Calculated properties

[DFT-PBE] KSbSe₂ [P2/c, monoclinic], uniaxially strained by +3% along [001]: orientationally averaged effective hole mass (harmonic average) = 1.476 m0, ΔE vs. the undeformed cell = 2.705 meV/atom, stress along the uniaxial loading direction (positive for tension) = 0.868 GPa
[DFT-PBEsol] Cs₂RbF₃ [I4/mmm, tetragonal]: orientationally averaged effective hole mass (harmonic average) = 1.843 m0